Computed values

## NbMo2Se2Te4 (P3m1, no. 156), neutral point defect V_Te (site 3 of 4), 36-atom cell
r2SCAN+rVV10 results
mean outward NN displacement Δr around the defect: -0.125 Å
maximum displacement of a host atom from its unrelaxed position: 0.139 Å

## ZrCuGaGe (P4/nmm, no. 129), neutral point defect Cu_Zr, 32-atom cell
r2SCAN meta-GGA results
mean outward NN displacement Δr around the defect: -0.009 Å
maximum displacement of a host atom from its unrelaxed position: 0.089 Å

## CuAlTiS4 (Imma, no. 74), neutral point defect Ti_Al, 28-atom cell
r2SCAN meta-GGA results
mean outward NN displacement Δr around the defect: 0.022 Å
maximum displacement of a host atom from its unrelaxed position: 0.063 Å

## LaPt3Sn (P4mm, no. 99), neutral point defect V_Pt (10-fold site), 30-atom cell
r2SCAN meta-GGA results
mean outward NN displacement Δr around the defect: -0.052 Å
maximum displacement of a host atom from its unrelaxed position: 0.297 Å

## Sc4CSb2 (I4/mmm), neutral Sc vacancy (10-fold site), 35-atom cell
r2SCAN meta-GGA results
remark: doubtful: a label or description may not fit the structure that was computed
mean outward NN displacement Δr around the defect: 0.217 Å

## SrSn2Te3 (P-3m1), neutral Sn vacancy, 24-atom cell
r2SCAN meta-GGA results
mean outward NN displacement Δr around the defect: 0.090 Å
maximum displacement of a host atom from its unrelaxed position: 0.197 Å

## BaSi2 (P4332), neutral Si vacancy, 24-atom cell
r2SCAN meta-GGA results
mean outward NN displacement Δr around the defect: 0.107 Å
maximum displacement of a host atom from its unrelaxed position: 0.514 Å

## Zr3Cr8Al (P3m1, no. 156), neutral point defect V_Zr (next to 12 Cr and 4 Zr), 36-atom cell
r2SCAN meta-GGA results
mean outward NN displacement Δr around the defect: -0.001 Å
maximum displacement of a host atom from its unrelaxed position: 0.284 Å